Computed values

missing O atom with Se added, near the boundary of amorphous SiO₂ on amorphous InGaZnO₄ (model 2), at a depth of 1.2 Å in amorphous InGaZnO₄ from interface 1; HISS (remark: one site in one model; the defect moves or rebonds away from this site; a nearby site is lower; a lower structure may be missing; its depth differs with its charge; not checked against measurements); passivation reaction energy (negative if exothermic) exchanging atoms with trigonal Se (Fermi level at mid-gap of amorphous InGaZnO4): 1.06 eV; reaction energy of defect + H₂Se → passivated defect + H₂ (negative if exothermic), Fermi level at mid-gap of amorphous InGaZnO₄: 1.09 eV